Simulation summary

Compound; System; Method; Remark; Gibbs free energy change from the separated reactants to the product complex at 25 °C [kJ mol⁻¹]
aqueous GeH(OH)2-SiH3 + NH2O⁻ reaction (Ge–Si cleavage, SiGe cluster model); 3 added explicit waters, c(etchant) = 1 mol/L, along the associative path; PBE0-D3(BJ)/SMD//B3LYP-D4; this method missed its lab check; -6.6
the aqueous cleavage of the Si-Ge bond of Si(OH)3-GeH3 (a cluster model of SiGe) by NH2O⁻; 3 further explicit waters, etchant at 1 mol/L, associative path; PBE0-D3(BJ)/SMD//B3LYP-D4; this method missed its lab check; -88.4
neutral In–P bond hydrolysis in InCl2(H2O)–PH2 (InP cluster model) in water; hydrolysis in pure H₂O, 3 explicit waters in addition to the reactants; ωB97M-V/C-PCM//B3LYP-D4; "this method missed its lab check; includes the metal's uptake of water; the metal may hold too few waters"; 13.8
the aqueous cleavage of the Sc-N bond of Sc(OH)2(H2O)-NHSc(OH)2(H2O) (a cluster model of ScN) by HF2⁻; 3 further explicit waters, etchant at 1 mol/L, a path on which the metal first binds the new group; LC-ωPBE-D3(BJ)/SMD//B3LYP-D4; "this method missed its lab check; includes the metal's uptake of water; the metal may hold too few waters; forms with a further bridge, which can be much lower, were left out"; -188.7
aqueous oxidation of the Si-As bond of SiH2(OH)-AsH2 (a cluster model of arsenic-doped silicon) by H2O2 with F⁻; 3 more explicit waters, c(etchant) = 1 mol/L, etchant preassembled, oxidation in multiple steps; PBE0-D3(BJ)/SMD//B3LYP-D4; this method missed its lab check; -356.9
cleavage of the Si–O bond by H3PO4 in water for the Si(OSiH3)(OH)2-OSiH3 cluster model of SiO2; 6 added explicit waters, c(etchant) = 1 mol/L, along the associative path; r²SCAN-D4/SMD//B3LYP-D4; this method missed its lab check; 28.9
the aqueous cleavage of the Si-Ge bond of SiH2(GeH3)-GeH3 (a cluster model of SiGe) by F⁻; 4 further explicit waters, etchant at 1 mol/L, associative path; ωB97M-V/C-PCM//B3LYP-D4; this method missed its lab check; -23.3
OH⁻ etching of the Si-H bond of the SiH2(CH3)-H cluster (model for H-rich SiC or SiCO) in water; 3 added explicit waters, c(etchant) = 1 mol/L, along the associative path; LC-ωPBE-D3(BJ)/SMD//B3LYP-D4; this method missed its lab check; -67.0
cleavage of the Si–N bond of the silicon nitride cluster model Si(NH2)2(OH)-NHSiH3 by HF in aqueous solution; +1 explicit H2O, [etchant] = 1 M, associative route; ωB97M-V/SMD//B3LYP-D4; this method missed its lab check; -78.2
Si-Si bond cleavage in SiH2(SiH3)-SiH3 (a cluster model of silicon) by F⁻ in aqueous solution; 4 added explicit waters, c(etchant) = 1 mol/L, along the associative path; ωB97M-V/C-PCM//B3LYP-D4; this method missed its lab check; -34.4
aqueous-phase HF2⁻ attack cleaving the Hf–N linkage of the HfF3-NHHf(OH)3 cluster representing an oxidized hafnium nitride surface; explicit solvation by 3 further H2O, 1 mol dm⁻³ etchant, mechanism in which the metal first coordinates the new ligand; ωB97M-V/C-PCM//B3LYP-D4; "this method missed its lab check; includes the metal's uptake of water; the metal may hold too few waters; forms with a further bridge, which can be much lower, were left out"; -397.9
the aqueous cleavage of the Y-O bond of Y(OH)2(H2O)-OSi(OH)3 (a cluster model of a silicate of Y) by HCl; 3 further explicit waters, etchant at 1 mol/L, its parts already together, a path on which the metal first binds the new group; PBE0-D3(BJ)/SMD//B3LYP-D4; "this method missed its lab check; includes the metal's uptake of water; the metal may hold too few waters; forms with a further bridge, which can be much lower, were left out"; -79.9
aqueous cleavage of the Si-Ge bond of SiH-Ge at a corner of a ten-atom cage cut from silicon and capped with H, as on a (111) face, with Si elsewhere (a cluster model of SiGe) by F⁻; 3 added explicit waters, c(etchant) = 1 mol/L, along the associative path; ωB97M-V/C-PCM//B3LYP-D4; this method missed its lab check; 10.2
Hf-O bond breaking in the cluster Hf(OH)3-OTi(OH)3, modelling doped or mixed HfO2, by HF together with H3O⁺ in aqueous solution; 1 M pre-complexed etchant, +3 explicit H2O, new metal-ligand bond forms first; ωB97M-V/C-PCM//B3LYP-D4; "this method missed its lab check; includes the metal's uptake of water; the metal may hold too few waters; forms with a further bridge, which can be much lower, were left out"; -147.4
cleavage of the Si-N bond in SiF3-N(SiH3)2 (a Si3N4 model cluster) by aqueous F⁻; 2 added explicit waters, c(etchant) = 1 mol/L, along the associative path; r²SCAN-D4/SMD//B3LYP-D4; this method missed its lab check; -73.0
Si-Si cleavage by OH⁻(aq) in silicon modeled as the SiF3-SiF3 cluster; 3 added explicit waters, c(etchant) = 1 mol/L, along the associative path; ωB97M-V/SMD//B3LYP-D4; this method missed its lab check; -222.4
HF/H3PO4-induced Si–O scission in Si(OSiH3)(OH)2-OH (a cluster mimicking SiO2) in aqueous medium; with 3 extra water molecules treated explicitly, 1 mol L⁻¹ preassembled etchant, via an associative pathway; r²SCAN-D4/SMD//B3LYP-D4; this method missed its lab check; 0.8
breaking of the Si-Si bond in Si(NH2)3-SiH3 by OH⁻ in water (silicon-rich nitride modelled as a cluster); 3 added explicit waters, c(etchant) = 1 mol/L, along the associative path; ωB97M-V/C-PCM//B3LYP-D4; this method missed its lab check; -95.9
the aqueous oxidation of the Si-Ge bond of SiH2(OH)-GeH3 (a cluster model of SiGe) by peracetic acid with HF; 3 further explicit waters, etchant at 1 mol/L, its parts already together, multistep oxidation; ωB97M-V/SMD//B3LYP-D4; this method missed its lab check; -447.1
cleavage of the Si–O bond by HF in water for the SiF3-OSiH3 cluster model of SiO2; 2 added explicit waters, c(etchant) = 1 mol/L, along the associative path; LC-ωPBE-D3(BJ)/SMD//B3LYP-D4; this method missed its lab check; 15.2
Al–O bond-breaking reaction between the Al silicate model cluster [Al(OH)3-OSi(OH)3]⁻ and OH⁻ in aqueous medium; 3 additional explicit water molecules, 1 M etchant, hydrolysis; ωB97M-V/SMD//B3LYP-D4; "this method missed its lab check; continuum solvation is poor at so high a charge; includes the metal's uptake of water; the metal may hold too few waters; forms with a further bridge, which can be much lower, were left out"; 9.2
aqueous HF attack breaking the Si-O bond of Si(CH2OH)(OH)2-OSiH3 (cluster model of a low-k dielectric film or a silane monolayer); 3 added explicit waters, c(etchant) = 1 mol/L, along the associative path; LC-ωPBE-D3(BJ)/SMD//B3LYP-D4; this method missed its lab check; 17.2
the aqueous cleavage of the Ti-O bond of Ti(OH)3-OTi(OH)3 (a cluster model of TiO2) by two HF; 3 further explicit waters, etchant at 1 mol/L, its parts already together, a path on which the metal first binds the new group; PBE0-D3(BJ)/SMD//B3LYP-D4; "this method missed its lab check; includes the metal's uptake of water; the metal may hold too few waters; forms with a further bridge, which can be much lower, were left out"; -18.6
Si-Si bond cleavage by aqueous HF in the Si(OH)3-Si(GeH3)3 cluster model of SiGe; 3 added explicit waters, c(etchant) = 1 mol/L, along the associative path; ωB97M-V/C-PCM//B3LYP-D4; this method missed its lab check; -86.8
cleavage of the Si–Ge bond by HF in water for the Si(GeH3)(OH)2-GeH3 cluster model of SiGe; 6 added explicit waters, c(etchant) = 1 mol/L, along the associative path; ωB97M-V/C-PCM//B3LYP-D4; this method missed its lab check; -91.8
aqueous-phase Ge-O bond scission by H3PO4 in the SiGe oxide model cluster Ge(OH)3-OSiH3; +1 explicit H2O, [etchant] = 1 M, associative route; ωB97M-V/C-PCM//B3LYP-D4; this method missed its lab check; 19.7
the aqueous cleavage of the Si-Si bond of Si(SiH3)(OH)2-SiH3 (a cluster model of silicon) by F⁻; 2 further explicit waters, etchant at 1 mol/L, associative path; ωB97M-V/C-PCM//B3LYP-D4; this method missed its lab check; -93.7
Si–N bond cleavage in Si(NHSiH3)(NH2)2-NHSiH3 (a silicon nitride cluster model) by OH⁻ with N(CH3)4⁺ in aqueous solution; with 3 extra water molecules treated explicitly, 1 mol L⁻¹ preassembled etchant, via an associative pathway; ωB97M-V/C-PCM//B3LYP-D4; this method missed its lab check; -32.0
the aqueous cleavage of the Si-C bond of Si(CH2SiH3)F2-CH2SiH3 (a cluster model of SiC or SiCO) by HF; 3 further explicit waters, etchant at 1 mol/L, associative path; PBE0-D3(BJ)/SMD//B3LYP-D4; this method missed its lab check; -47.8
wet-etch step in which F⁻, with NH4⁺ present, breaks the Si-Si bond of Si(OH)2-Si on an edge of a ten-atom silicon cluster terminated by H (cluster model of the (100) Si face), in aqueous solution; with 3 extra water molecules treated explicitly, 1 mol L⁻¹ preassembled etchant, via an associative pathway; r²SCAN-D4/SMD//B3LYP-D4; this method missed its lab check; -65.0
SiH3-SiH3 + F⁻ in water, Si-Si bond cleavage (cluster model of silicon); 2 added explicit waters, c(etchant) = 1 mol/L, along the associative path; LC-ωPBE-D3(BJ)/SMD//B3LYP-D4; this method missed its lab check; -34.3
the aqueous cleavage of the Si-N bond of Si(OH)3-NHSiH3 (a cluster model of silicon nitride) by HF2⁻; 2 further explicit waters, etchant at 1 mol/L, associative path; ωB97M-V/SMD//B3LYP-D4; this method missed its lab check; -26.0